Computed values

r2SCAN+rVV10 run on InZr2N MAX phase, face: (0 0 1) finished: surface energy of the lowest termination of (001) = 1.53 J/m², work function of the lowest termination of (001) = 4.07 eV
r2SCAN run on L10 PdFe, face: (0 0 1) finished: surface energy of the lowest termination of (001) = 1.43 J/m², work function of the lowest termination of (001) = 4.63 eV
r2SCAN+rVV10 run on scheelite HfGeO4 finished: surface energy of the lowest termination of (001) = 1.447 J/m²
r2SCAN run on Sc5SiTe5 (C2/m), face: (0 0 1) finished: surface energy of the lowest termination of (001) = 0.52 J/m², work function of the lowest termination of (001) = 4.51 eV
r2SCAN+rVV10 run on Cu2AgAsTe4 (I-42m) finished: surface energy of the lowest termination of (001) = 0.344 J/m², work function of the lowest termination of (001) = 4.69 eV
r2SCAN run on GaNb3C2 (P63/mmc), face: (0 0 1) finished: surface energy of the lowest termination of (001) = 1.84 J/m², work function of the lowest termination of (001) = 4.28 eV
r2SCAN run on Zr4SiC3 (P63/mmc), face: (0 0 1) finished: surface energy of the lowest termination of (001) = 2.39 J/m²
PBEsol run on Sr2Pt7AlAs3 (I-4m2), face: (0 0 1) finished: surface energy of the lowest termination of (001) = 0.73 J/m², work function of the lowest termination of (001) = 1.97 eV